Q: What does DFT-LDA give for Cs2SrMnBr6 (P-3m1)?
A: The maximum spin magnetic moment on a single atom is 4.267 Bohr magnetons.

Q: What does hybrid DFT (HSE06) give for NdTeF (Cmme, No. 67)?
A: The maximum spin magnetic moment on a single atom is 2.867 Bohr magnetons.